First-principles data

[HSE] cubic indium oxide, (Mg(In)–F(i)) defect complex, charge -1, spin 1/2, on the In site with 6 O at a mean 2.18 Å, about C1 symmetry, nucleus: In with 6 O at 2.15 to 2.28 Å and 1 F at 2.16 Å, 2.18 Å from the atom with the most spin (remark: a lower, rearranged state exists; the isotropic part lacks core polarization): ¹¹⁵In HFC tensor principal value closest to zero = -78.1 MHz, ¹¹⁵In A-tensor principal component (middle in magnitude) = -79.4 MHz, largest-magnitude principal value of the ¹¹⁵In hyperfine tensor = -83.8 MHz